Simulation summary

amorphous HfO2 with 6.7 OH per nm², carrying the product of O-H* + Ru(PhEt)(Et-chd) → O-Ru(PhEt)(Et-chd·H)*, H2 adsorbed, 1.19 nm² cell, gas at 10 Pa by transition-state theory on r²SCAN+rVV10 (remark: not checked against measurements; one patch of a glass that a learned potential made; the precursor's own reaction is doubtful) => base-10 logarithm of the equilibrium fractional coverage of the intact adsorbate at 250 °C, without reactions -7.7